Simulation summary

1. Pb3S2Se (space group P21/m): r²SCAN (remark: doubtful) average electron effective mass 0.16 mₑ
2. MnAuO3 (manganese gold oxide) (space group P21/m): HSE06 (remark: not the ground state) average electron effective mass 1.03 mₑ
3. ScNbO4 (scandium niobium oxide) (space group C2/c): TASK average electron effective mass 1.47 mₑ
4. La2Si2O7 (space group C2/m): mBJ (remark: doubtful) average electron effective mass 8.49 mₑ